With r2SCAN, we obtain for amorphous Ni54Pt28Al18 (remark: a learned potential made the glass; some cells are partly ordered; this method failed its lab check) a total thermal conductivity λ at T = 100 K of 3.00 W/m·K, a total thermal conductivity λ at T = 150 K of 4.38 W/m·K, a total thermal conductivity λ at T = 200 K of 5.74 W/m·K, a total thermal conductivity λ at T = 250 K of 7.09 W/m·K, a total thermal conductivity λ at T = 400 K of 11.1 W/m·K and a total thermal conductivity λ at T = 500 K of 13.9 W/m·K.